Simulation summary

Fe4Bi2O9 [Pbam]
functional: r2SCAN, contact part
Fermi-contact part of the iron hyperfine field (HFF): 28.2 T